{"formula": "the reaction Al(CH3)3Br* → Al(CH3)3* + Br* on Al-terminated Al3Ta(110)", "xc": "rev-vdW-DF2", "remark": "this method puts whole depositions too far uphill", "reaction energy (each species adsorbed separately) [eV]": -0.45}
{"formula": "S on the Si site at the (101) twin boundary in MnP-type NiSi", "case": "Si-site substitution at the loosest site, GB area per solute 1.01 nm²", "xc": "r²SCAN", "remark": "not checked against measurements", "segregation energy from a substitutional site in bulk NiSi (negative if bound) [eV]": -0.31}
{"formula": "Mo(110) surface covered by half a monolayer of oxygen on triply coordinated sites in a (2×1) pattern", "case": "reaction RuO4 → RuO3* + O*, 1.12 nm² slab cell, gas phase at 10 Pa", "xc": "transition-state theory on optB88-vdW//r2SCAN+rVV10", "remark": "r2SCAN+rVV10 missed its lab check on sticking probabilities; a higher saddle may lie on the way; includes a rearrangement of the surface; other bonds change too; the adsorbed molecule has a nearly broken bond", "Arrhenius activation energy of the reaction from the adsorbed state (250 °C) [eV]": 0.40, "log10 of the rate constant of the reaction from the adsorbed state in s⁻¹ (250 °C)": 9.4, "log10 of the forward rate per site in s⁻¹, ignoring the reverse reaction (250 °C)": 4.3}
{"formula": "a-InGaZnO (In:Ga:Zn = 4:2:3)", "case": "In atom (bonded to 5 O and 1 H; to 5 O without the defect; 2.14 Å from the defect) at interstitial H (charge -1; as H on metal; nearest metals Zn at 1.6 Å, In at 2.1 Å, In at 2.9 Å, In at 3.0 Å and In at 3.1 Å)", "xc": "r²SCAN", "remark": "such values missed their lab check, which had only other elements; a learned potential made the glass; usually not the lowest form at this charge", "quadrupole coupling C_Q of ¹¹⁵In [MHz]": -155, "field-gradient asymmetry η": 0.25}
{"formula": "antipolar orthorhombic (Pbca) ZrO2 with Ti on 6.25% of the cation sites", "case": "clamped to the polar phase's (001) plane at -2% biaxial strain, in its own lowest orientation, one quasi-random Zr30Ti2O64 cell", "xc": "GGA-PBEsol", "remark": "not checked against measurements", "shortest edge of the pseudocubic cell [Å]": 4.929, "middle edge of the pseudocubic cell [Å]": 5.144, "longest edge of the pseudocubic cell [Å]": 5.233}
{"formula": "InGaZnO4 quenched into the amorphous state at 3 K ps⁻¹", "case": "undefected host, quenched structure no. 4", "xc": "HSE06 ΔSCF on r2SCAN geometries", "remark": "such values missed their lab check; a learned potential made the glass", "change in the mean binding-energy difference O 1s less In 3d (relative to crystalline In2O3) [eV]": 0.18, "change in the mean binding-energy difference O 1s less Ga 2p (relative to crystalline β-Ga2O3) [eV]": -0.20, "change in the mean binding-energy difference O 1s less Zn 2p (relative to crystalline ZnO) [eV]": -0.34}
{"formula": "carbon", "sg": "Fd-3m", "case": "B_{C}, neutral charge state with 1 unpaired electron", "xc": "GGA-PBEsol", "remark": "its small supercell probably lowers the symmetry; rough, as its electronic state depends on the k-points", "distance from B to C (the 2 nearest C) [Å]": 1.57, "distance from B to C (the 3rd nearest C) [Å]": 1.60, "distance from B to C (the 4th nearest C) [Å]": 1.60}
{"formula": "Ti2CdC", "sg": "P63/mmc", "case": "geometry optimized at the r²SCAN level", "xc": "PBEsol + Boltzmann transport with a constant mean free path", "remark": "not checked against measurements", "transverse orbital magnetoresistance Δρ/ρ (averaged over three axes, with field times mean free path at 100 T nm) [%]": 1.6, "transverse orbital magnetoresistance Δρ/ρ (averaged over three axes, with field times mean free path at 1000 T nm) [%]": 50, "longitudinal orbital magnetoresistance Δρ/ρ (averaged over three axes, with field times mean free path at 100 T nm) [%]": 0.76, "longitudinal orbital magnetoresistance Δρ/ρ (averaged over three axes, with field times mean free path at 1000 T nm) [%]": 12}
{"formula": "the gas-phase reaction SiH3(NEt2) + HF → SiH2F(NEt2) + H2", "xc": "ωB97M-V//PBE0-D3(BJ)", "reaction enthalpy at 298 K [kJ/mol]": -145.9, "Gibbs energy of reaction at 298 K and 1 bar [kJ/mol]": -137, "Gibbs energy of reaction at 500 K and 1 bar [kJ/mol]": -131, "Gibbs energy of reaction at 700 K and 1 bar [kJ/mol]": -125}
{"formula": "gas-phase dissociation SiMe2(OMe) → SiMe(OMe) + CH3", "xc": "B2GP-PLYP-D3(BJ)//ωB97X-D3(BJ)", "remark": "not checked against measurements", "bond dissociation energy at 0 K [eV]": 2.17}
{"formula": "H-terminated Si(100)-(2×1) (one H per dimer atom)", "case": "recoil ejection of H from the surface, kick 25° from the outward normal at a random open azimuth to the H atom, which has 1 H-Si bond to the surface and is outermost, 1.18 nm² cell at 0 K, one trajectory after a recoil of 3.866 eV", "xc": "r2SCAN molecular dynamics", "kinetic energy of the H along the normal (at 2.46 fs) [eV]": 2.01, "kinetic energy of the H along the normal (at 5.25 fs) [eV]": 0.88, "kinetic energy of the H along the normal (at 10.78 fs) [eV]": 0.33, "kinetic energy of the H along the normal (at 18.32 fs) [eV]": 0.17, "kinetic energy of the H along the normal (at 27.14 fs) [eV]": 0.13}
{"formula": "amorphous In-Ga-Zn oxide (In:Ga:Zn = 3:1:2)", "case": "O atom (bonded to 1 In, 1 Ga and 2 Zn at 1.86 to 2.21 Å), defect-free, quenched sample 2", "xc": "r2SCAN with semicore states", "remark": "such values missed their lab check; a learned potential made the glass", "quadrupole coupling C_Q of ¹⁷O [MHz]": -3.11}